Simulation summary

formula & space group & method & ΔH$_{f}$ [eV atom⁻¹] \\
\hline
Cd5SSe4 & I4/mmm & PBEsol & -0.47 \\